DFT results

Q: What does r²SCAN+rVV10 give for Bi1 La1 O1 Se2 [R-3m] (temperature: 300, grain: 50)?
A: The highest principal lattice thermal conductivity (LTC) at 300 K from an r2SCAN phonon BTE calculation is 4.08 W/m-K, the isotopically pure average lattice thermal conductivity at 300 K (r2SCAN, BTE) is 3.13 W/m-K, the relative weight of four-phonon processes in the scattering of heat-conducting phonons at 300 K (r2SCAN Boltzmann transport) is 5.8 %, the phonon mean free path at 50% cumulative lattice thermal conductivity at 300 K (BTE, r2SCAN) is 26.0 nm, the aa component of the lattice thermal conductivity tensor at 300 K (BTE with r2SCAN force constants) is 4.08 W/m-K and the b-axis κl at T = 300 K obtained by solving the BTE with the r²SCAN functional is 4.08 W/m-K.

Task: estimate the r2SCAN result for Ba1 Bi2 Mg2 [P-3m1] (temperature: 300).
Answer: highest principal lattice thermal conductivity (LTC) at 300 K from an r2SCAN phonon BTE calculation 6.92 W/m-K, isotopically pure average lattice thermal conductivity at 300 K (r2SCAN, BTE) 6.78 W/m-K, relative weight of four-phonon processes in the scattering of heat-conducting phonons at 300 K (r2SCAN Boltzmann transport) 20.0 %, phonon mean free path at 50% cumulative lattice thermal conductivity at 300 K (BTE, r2SCAN) 43.0 nm, aa component of the lattice thermal conductivity tensor at 300 K (BTE with r2SCAN force constants) 6.92 W/m-K and b-axis κl at T = 300 K obtained by solving the BTE with the r²SCAN functional 6.92 W/m-K

Task: estimate the r²SCAN+rVV10 result for K1 O3 V1 [Pbcm] (temperature: 300).
Answer: highest principal lattice thermal conductivity (LTC) at 300 K from an r2SCAN phonon BTE calculation 2.15 W/m-K, isotopically pure average lattice thermal conductivity at 300 K (r2SCAN, BTE) 1.55 W/m-K, relative weight of four-phonon processes in the scattering of heat-conducting phonons at 300 K (r2SCAN Boltzmann transport) 27.2 %, phonon mean free path at 50% cumulative lattice thermal conductivity at 300 K (BTE, r2SCAN) 2.8 nm, aa component of the lattice thermal conductivity tensor at 300 K (BTE with r2SCAN force constants) 0.95 W/m-K and b-axis κl at T = 300 K obtained by solving the BTE with the r²SCAN functional 1.51 W/m-K

Task: estimate the r²SCAN+rVV10 result for Cd1 Sb2 [P21/c].
Answer: highest principal lattice thermal conductivity (LTC) at 300 K from an r2SCAN phonon BTE calculation 3.21 W/m-K

Q: What does r²SCAN+rVV10 give for Ba4In8Ge15 [R3] (temperature: 300)?
A: The highest principal lattice thermal conductivity (LTC) at 300 K from an r2SCAN phonon BTE calculation is 0.38 W/m-K, the isotopically pure average lattice thermal conductivity at 300 K (r2SCAN, BTE) is 0.36 W/m-K, the relative weight of four-phonon processes in the scattering of heat-conducting phonons at 300 K (r2SCAN Boltzmann transport) is 13.0 %, the phonon mean free path at 50% cumulative lattice thermal conductivity at 300 K (BTE, r2SCAN) is 4.1 nm, the aa component of the lattice thermal conductivity tensor at 300 K (BTE with r2SCAN force constants) is 0.34 W/m-K and the b-axis κl at T = 300 K obtained by solving the BTE with the r²SCAN functional is 0.34 W/m-K.

Task: estimate the r2SCAN result for Cs2SnGe [I-4c2] (temperature: 300).
Answer: highest principal lattice thermal conductivity (LTC) at 300 K from an r2SCAN phonon BTE calculation 0.21 W/m-K, isotopically pure average lattice thermal conductivity at 300 K (r2SCAN, BTE) 0.19 W/m-K, relative weight of four-phonon processes in the scattering of heat-conducting phonons at 300 K (r2SCAN Boltzmann transport) 15.0 %, phonon mean free path at 50% cumulative lattice thermal conductivity at 300 K (BTE, r2SCAN) 10.4 nm, aa component of the lattice thermal conductivity tensor at 300 K (BTE with r2SCAN force constants) 0.21 W/m-K and b-axis κl at T = 300 K obtained by solving the BTE with the r²SCAN functional 0.21 W/m-K

Q: What does r²SCAN+rVV10 give for Ir1 Se1 Si1 [P21/c] (temperature: 300, grain: 20)?
A: The highest principal lattice thermal conductivity (LTC) at 300 K from an r2SCAN phonon BTE calculation is 30.16 W/m-K, the isotopically pure average lattice thermal conductivity at 300 K (r2SCAN, BTE) is 27.79 W/m-K, the relative weight of four-phonon processes in the scattering of heat-conducting phonons at 300 K (r2SCAN Boltzmann transport) is 1.7 %, the phonon mean free path at 50% cumulative lattice thermal conductivity at 300 K (BTE, r2SCAN) is 177.3 nm, the aa component of the lattice thermal conductivity tensor at 300 K (BTE with r2SCAN force constants) is 24.11 W/m-K and the b-axis κl at T = 300 K obtained by solving the BTE with the r²SCAN functional is 30.16 W/m-K.

Task: estimate the r²SCAN+rVV10 result for As1 Ga1 Ge1 [P3m1].
Answer: highest principal lattice thermal conductivity (LTC) at 300 K from an r2SCAN phonon BTE calculation 40.68 W/m-K